We ran HSE06 on a substitutional tin impurity adjacent to a substitutional nitrogen impurity (SnSi–NSi) in diamond cubic Si in Fd-3m, cubic (charge 0, spin 1/2, about C3v symmetry, nucleus: Si with 4 Si at 2.35 to 2.37 Å, 7.63 Å from the atom with the most spin, mean of 3 alike) (remark: rough, as it's sensitive to the k-mesh; the isotropic part lacks core polarization) and found that its Fermi-contact hyperfine coupling a for silicon-29 is -8.96 MHz and its b(²⁹Si) (A∥ = a + 2b) is -0.42 MHz.
We ran r2SCAN on HSE06 geometries on tungsten incorporated on the silicon sublattice (WSi) in 4H-SiC in P63mc, hexagonal (4H polytype, charge -1, spin 3/2, on the hexagonal site of Si, about C3v symmetry, nucleus: Si with 4 C at 1.85 to 1.90 Å, 3.11 Å from the atom with the most spin, mean of 6 alike) (remark: the isotropic part lacks core polarization) and found that its Fermi-contact hyperfine coupling a for silicon-29 is -18.8 MHz and its b(²⁹Si) (A∥ = a + 2b) is -0.93 MHz.
We ran DD-PBE0 on HSE06 geometries on a missing nitrogen atom adjacent to phosphorus incorporated on the silicon sublattice (VN–PSi) in β-Si3N4 in P63/m, hexagonal (charge -1, spin 1/2, on the N site with 3 Si at a mean 1.74 Å, about C1 symmetry, nucleus: Si with 4 N at 1.72 to 1.74 Å, 5.4 Å from the atom with the most spin) (remark: this charge is never the stable one; the isotropic part lacks core polarization) and found that its Fermi-contact hyperfine coupling a for silicon-29 is -30.3 MHz and its b(²⁹Si) (A∥ = a + 2b) is -1.61 MHz.
When iron at an interstitial site (Fe_i) in alpha-quartz SiO2 in P3221, trigonal (charge +1, spin 3/2, about C2 symmetry, nucleus: Si with 4 O at 1.60 to 1.65 Å, 2.94 Å from the atom with the most spin, mean of 2 alike) is calculated with HSE06 (remark: the isotropic part lacks core polarization), the Fermi-contact hyperfine coupling a for silicon-29 is -0.47 MHz and the b(²⁹Si) (A∥ = a + 2b) is -0.57 MHz.
When hydrogen at an interstitial site adjacent to boron incorporated on the germanium sublattice (H_i–B_Ge) in zinc-blende Si0.5Ge0.5 in F-43m, cubic (an ordered alloy, charge -1, spin 1/2, about C3v symmetry, nucleus: Si with 1 B at 2.05 Å and 3 Ge at 2.40 to 2.44 Å, 4.05 Å from the atom with the most spin, mean of 3 alike) is calculated with DD-PBE0 on HSE06 geometries (remark: this charge is never the stable one; probably depends on the cell's size; the isotropic part lacks core polarization), the Fermi-contact hyperfine coupling a for silicon-29 is 6.14 MHz and the b(²⁹Si) (A∥ = a + 2b) is -0.52 MHz.